DFT results

* monoclinic BPN2F2 [Pc]: optB86b-vdW crystal density 2.78 g/cm^3
* monoclinic CuCrO(PO4) [C2/c]: r²SCAN current spin polarization P (maximized over direction) 0.0 %, largest altermagnetic band splitting 0.00 eV, average AM spin splitting 0.000 eV, energy of the lowest non-altermagnetic order relative to the lowest altermagnetic order -4.5 meV per magnetic atom
* trigonal K1.5Na0.5CrO4: GGA-PBE calculated Eg 3.0 eV
* orthorhombic Ca2FeCo2Ge5 [Ibam]: r²SCAN crystal density 6.20 g/cm^3, energy above the lowest-energy combination of other phases 84 meV atom⁻¹, crystal binding energy relative to isolated atoms 4.10 eV atom⁻¹, electronic DOS g(EF) 0.33 per eV per atom
* orthorhombic KTiF4 [Immm]: r2SCAN+U volume per atom 17 Å3/atom
* Ba3Al2Si2 [Immm]: GGA-PBE net spin moment 0.0 μB per atom
* PbAcNi2O6 [Fm-3m]: r²SCAN maximum atomic magnetic moment μ_max 0.94 μ_B, Js 0.20 T, absolute value of the spin polarization at EF 36 %, energy of the lowest non-ferromagnetic order relative to the ferromagnetic state 42 meV per magnetic atom
* orthorhombic Pt5Al2Si [Pbam]: GGA-PBE volume per atom 15 Å3/atom